Simulation summary

Formula; System; Functional; Remark; log10 of the site-normalized net reaction rate in s⁻¹ at 150 °C, with competing channels neglected; log10 of the site-normalized net reaction rate in s⁻¹ at 250 °C, with competing channels neglected; log10 of the site-normalized net reaction rate in s⁻¹ at 350 °C, with competing channels neglected
methyl-functionalized amorphous SiO2 (model of SiOCH) with 2.8 Si-CH3/nm² and 1.4 OH/nm²; "reaction O-H* + Ru(cymene)(chd) → O-Ru(cymene)(chd·H)* (Ru(cymene)(chd) = (1,3-cyclohexadiene)(p-cymene)ruthenium) at a full inhibitor layer of bis(dimethylamino)dimethylsilane (bound by SiMe2(NMe2)2 + H* → SiC4H12N* + C2H7N; 0.7 per nm²), 1.45 nm² supercell, gas pressure 10 Pa"; transition-state theory on optB88-vdW//r2SCAN+rVV10; "not checked against measurements; from a constrained structure, not a true saddle; one patch of a glass that a learned potential made; the product can fall back, so it assumes a further step that takes 1 s; the slab may have a lower form; with estimated vibrations"; -11.9; -10.3; -10.4